Computed values

We ran PET-OMAD-S (machine-learned potential) on monoclinic In2Ga5P4As3 (space group Cm) and found that its heat of formation is -0.30 eV per atom. We ran DFT (PBEsol) on trigonal Ga2AlPSb2 (space group P3m1) and found that its heat of formation is -0.14 eV per atom. We ran hybrid DFT (HSE06) on Sn2GePb5 (space group Cmm2) and found that its heat of formation is 0.21 eV per atom. When trigonal Pd2PtIn3 (space group P-3m1) is calculated with WC, the heat of formation is -0.47 eV per atom. When Al2Se5 (space group I4/m) is calculated with SevenNet-0 (machine-learned potential), the heat of formation is -0.56 eV per atom. When BaMgPt2In (space group I-4m2) is calculated with PET-MAD-S 1.6 (machine-learned potential), the heat of formation is -0.87 eV per atom. We ran optB88-vdW on Sc4Sb3Se (space group Pm-3m) and found that its heat of formation is -1.19 eV per atom. When cubic IrRh7 (space group Fm-3m) is calculated with PET-MAD-S 1.6 (machine-learned potential), the heat of formation is 0.00 eV per atom. We ran DFT (PBEsol) on monoclinic BeZn2Te3 (space group Cc) and found that its heat of formation is -0.38 eV per atom. We ran optB88-vdW on YAgCu (space group I4mm) and found that its heat of formation is -0.26 eV per atom. We ran PET-OMAD-S (machine-learned potential) on B19 MoIr and found that its heat of formation is -0.33 eV per atom. We ran N12 on ZrSeTe (space group C2/m) (remark: doubtful: it includes the strain energy of another functional's geometry) and found that its heat of formation is -1.04 eV per atom. We ran PET-MAD-S 1.6 (machine-learned potential) on CsInSe (space group Cmcm) and found that its heat of formation is -0.98 eV per atom. We ran hybrid DFT (HSE06) on MoZnSb (space group I4mm) (remark: doubtful: it includes the strain energy of another functional's geometry) and found that its heat of formation is 0.17 eV per atom. When monoclinic Ru4Al7In5 (space group Cm) is calculated with r2SCAN+D3(BJ)-ATM, the heat of formation is -0.35 eV per atom. When orthorhombic NbAl (space group Pnma) is calculated with r2SCAN-L, the heat of formation is -0.30 eV per atom. We ran hybrid DFT (HSE06) on cubic CuInSn (space group F-43m) (remark: doubtful: it includes the strain energy of another functional's geometry) and found that its heat of formation is -0.02 eV per atom. We ran r2SCAN+SOC on triclinic ZnInAlSeTe3 (space group P1) and found that its heat of formation is -0.61 eV per atom. We ran DFT (PBEsol) on tetragonal TiCo2Al2 (space group I4/mmm) and found that its heat of formation is -0.33 eV per atom. We ran DFT (r2SCAN) on rhombohedral Ga2Al5As2Sb5 (space group R3m) and found that its heat of formation is -0.32 eV per atom. We ran DFT (PBEsol) on tetragonal Y3Zn2Ga (space group P4/mmm) and found that its heat of formation is -0.46 eV per atom. We ran DFT (LDA) on rhombohedral Pb2Bi2STe4 (space group R3m) and found that its heat of formation is -0.26 eV per atom. When Cs5AuO2Se (space group P4/mmm) is calculated with DFT (LDA), the heat of formation is -1.32 eV per atom. We ran DFT (PBEsol) on SrTaIr (space group P4/nmm) and found that its heat of formation is -0.31 eV per atom.